First-principles data

We ran rSCAN on rhombohedral Cd$_{2}$NH (R-3m, No. 166) and found that its density of states within about 0.2 eV of the Fermi level is 0.184 states/eV per atom and its mean Fermi velocity is 2.907 10⁵ m/s. When cubic Pt$_{6}$ZnSb (Fm-3m, No. 225) is calculated with SG4, the density of states within about 0.2 eV of the Fermi level is 0.611 states/eV per atom, the shear modulus (Hill average) is 71.05 GPa, the Young's modulus (Hill average) is 194.1 GPa, the elastic constant C11 is 311.6 GPa, the elastic constant C12 is 205.5 GPa and the elastic constant C44 is 86.36 GPa. We ran r²SCAN+rVV10 on rhombohedral TiNbC$_{2}$ (R3m, No. 160) (on the lattice of TiCrC2) and found that its density of states within about 0.2 eV of the Fermi level is 0.363 states/eV per atom and its mean Fermi velocity is 3.949 10⁵ m/s. When Mg4PtZnGe2 (P-6m2) is calculated with BEEF-vdW, the density of states within about 0.2 eV of the Fermi level is 0.390 states/eV per atom. We ran vdW-DF-cx on trigonal ordered CaAuP$_{0.5}$Sb$_{0.5}$ (P3m1, No. 156) (at 3 GPa) and found that its density of states within about 0.2 eV of the Fermi level is 0.125 states/eV per atom. We ran TPSS on tetragonal ordered Sn$_{0.25}$Ge$_{0.75}$ (P-4m2, No. 115) (+0.5% biaxial strain in the (001) plane) and found that its density of states within about 0.2 eV of the Fermi level is 0.066 states/eV per atom, its energy relative to the unstrained cell is 0.407 meV/atom and its mean in-plane stress, positive in tension is 0.461 GPa. When TiP-type ZrAs (P6$_{3}$/mmc, No. 194) (at 10 GPa) is calculated with SCAN, the density of states within about 0.2 eV of the Fermi level is 0.268 states/eV per atom. We ran LAK on orthorhombic Ti$_{3}$Nb$_{3}$Ir$_{2}$ (Pmm2, No. 25) and found that its density of states within about 0.2 eV of the Fermi level is 0.801 states/eV per atom. We ran PBEsol on orthorhombic Nb$_{2}$Pt$_{3}$ (Immm, No. 71) and found that its density of states within about 0.2 eV of the Fermi level is 0.573 states/eV per atom, its shear modulus (Hill average) is 115.4 GPa, its Young's modulus (Hill average) is 301.5 GPa, its Poisson's ratio (Hill average) is 0.307, its longitudinal speed of sound in a polycrystal is 5.046 km/s and its transverse speed of sound in a polycrystal is 2.664 km/s. We ran PBEsol on TiW3 (Immm) (on the lattice of TiCr3) and found that its density of states within about 0.2 eV of the Fermi level is 0.476 states/eV per atom and its mean Fermi velocity is 7.385 10⁵ m/s. We ran LDA (VWN) on tetragonal HfTiSi (I4/mmm, No. 139) and found that its density of states within about 0.2 eV of the Fermi level is 0.884 states/eV per atom. We ran rMGGAC on B1 ZnSe and found that its density of states within about 0.2 eV of the Fermi level is 0.205 states/eV per atom and its mean Fermi velocity is 3.605 10⁵ m/s. When tetragonal SrTa$_{2}$Pt$_{2}$ (I4/mmm, No. 139) is calculated with PBEsol, the density of states within about 0.2 eV of the Fermi level is 0.784 states/eV per atom, the shear modulus (Hill average) is 48.00 GPa, the Young's modulus (Hill average) is 127.7 GPa, the elastic constant C11 is 204.6 GPa, the elastic constant C12 is 78.81 GPa and the elastic constant C13 is 103.0 GPa. We ran MS-PBEl on tetragonal Zr$_{2}$Cd$_{3}$ (P4/nmm, No. 129) (remark: doubtful) and found that its density of states within about 0.2 eV of the Fermi level is 0.679 states/eV per atom. We ran PBEsol on hexagonal Hf$_{2}$S (P6$_{3}$/mmc, No. 194) (+1.5% biaxial strain in the (0001) plane, other dimensions held) and found that its density of states within about 0.2 eV of the Fermi level is 0.424 states/eV per atom, its energy relative to the unstrained cell is 7.614 meV/atom and its mean in-plane stress, positive in tension is 4.274 GPa. We ran HSE12 on delta′-NbN and found that its density of states within about 0.2 eV of the Fermi level is 0.111 states/eV per atom. When cubic MgPtCuIn (F-43m, No. 216) is calculated with HSE06, the density of states within about 0.2 eV of the Fermi level is 0.247 states/eV per atom, the mean Fermi velocity is 13.40 10⁵ m/s, the shear modulus (Hill average) is 34.57 GPa, the Young's modulus (Hill average) is 94.29 GPa, the elastic constant C11 is 130.1 GPa and the elastic constant C12 is 108.0 GPa. When hexagonal Hf$_{2}$Si (P6$_{3}$/mmc, No. 194) is calculated with PBEsol, the density of states within about 0.2 eV of the Fermi level is 0.446 states/eV per atom, the Drude plasma energy (mean over directions) is 2.624 eV, the Drude plasma energy (in the basal plane) is 2.166 eV, the resistivity times mean free path, ρλ (mean over directions) is 30.73 10⁻¹⁶ Ω m², the resistivity times mean free path, ρλ (in the basal plane) is 42.88 10⁻¹⁶ Ω m² and the resistivity times mean free path, ρλ (along c) is 19.61 10⁻¹⁶ Ω m². When delta-Pd$_{2}$Al$_{3}$ (P-3m1, No. 164) (+2% biaxial strain in the (11-20) plane) is calculated with MVS, the density of states within about 0.2 eV of the Fermi level is 0.224 states/eV per atom. We ran MS-B86bl on cubic Mg$_{3}$Sr (Fm-3m, No. 225) (remark: doubtful: the k-mesh, or the interpolation on it, may be too coarse) and found that its density of states within about 0.2 eV of the Fermi level is 0.636 states/eV per atom and its mean Fermi velocity is 5.659 10⁵ m/s. When tetragonal ordered Nb$_{0.875}$Ta$_{0.125}$ (I4/mmm, No. 139) is calculated with HSE06, the density of states within about 0.2 eV of the Fermi level is 1.157 states/eV per atom. When orthorhombic Ag$_{2}$AsS$_{3}$ (Imm2, No. 44) (-3% biaxial strain in the (100) plane) is calculated with optB88-vdW (remark: doubtful: the average over energy may be far from the value at the Fermi level itself, and can even change the other way), the density of states within about 0.2 eV of the Fermi level is 0.720 states/eV per atom. We ran PBEsol on monoclinic CuCo$_{3}$Pt$_{2}$ (P2/m, No. 10) and found that its density of states within about 0.2 eV of the Fermi level is 1.168 states/eV per atom, its spin polarisation near the Fermi level is -65.83 %, its shear modulus (Hill average) is 108.1 GPa, its Young's modulus (Hill average) is 280.2 GPa, its largest spin moment on one atom is 1.786 μB and its Poisson's ratio (Hill average) is 0.297. When tetragonal TaRu$_{2}$RhAl$_{2}$ (P4mm, No. 99) is calculated with HSE06, the density of states within about 0.2 eV of the Fermi level is 0.211 states/eV per atom. When tetragonal TiCuGeSi (P4/nmm, No. 129) is calculated with LDA, the density of states within about 0.2 eV of the Fermi level is 0.499 states/eV per atom. When trigonal Ga$_{2}$SbN$_{2}$As (P3m1, No. 156) (on the lattice of Ga2AlN2As) is calculated with PBEsol, the density of states within about 0.2 eV of the Fermi level is 0.316 states/eV per atom, the Drude plasma energy (along c) is 2.970 eV, the resistivity times mean free path, ρλ (mean over directions) is 17.54 10⁻¹⁶ Ω m² and the resistivity times mean free path, ρλ (in the basal plane) is 14.92 10⁻¹⁶ Ω m². When tetragonal HfZrCdAg (P4mm, No. 99) is calculated with r²SCAN, the density of states within about 0.2 eV of the Fermi level is 0.371 states/eV per atom, the mean Fermi velocity is 5.261 10⁵ m/s, the Drude plasma energy (mean over directions) is 3.980 eV, the Drude plasma energy (in the basal plane) is 4.002 eV, the Drude plasma energy (along c) is 3.936 eV and the resistivity times mean free path, ρλ (mean over directions) is 19.17 10⁻¹⁶ Ω m². When tetragonal SrIrNiP$_{2}$ (I-4m2, No. 119) is calculated with LDA, the density of states within about 0.2 eV of the Fermi level is 0.769 states/eV per atom. When hexagonal CdMoN$_{2}$ (P6$_{3}$/mmc, No. 194) is calculated with HSE06, the density of states within about 0.2 eV of the Fermi level is 0.025 states/eV per atom. When MoV2S6 (R-3) (+2.4% uniaxial strain along [11-20], other dimensions held) is calculated with optB88-vdW, the density of states within about 0.2 eV of the Fermi level is 0.692 states/eV per atom. When orthorhombic Nb$_{2}$ZnGa$_{5}$ (Cmmm, No. 65) is calculated with r²SCAN, the density of states within about 0.2 eV of the Fermi level is 0.252 states/eV per atom, the shear modulus (Hill average) is 101.2 GPa, the Young's modulus (Hill average) is 243.7 GPa, the Poisson's ratio (Hill average) is 0.204, the longitudinal speed of sound in a polycrystal is 5.838 km/s and the transverse speed of sound in a polycrystal is 3.560 km/s. We ran LDA on tetragonal Cu$_{3}$AuAl$_{4}$ (P4/mmm, No. 123) (on the lattice of Rh3AuAl4) and found that its density of states within about 0.2 eV of the Fermi level is 0.306 states/eV per atom.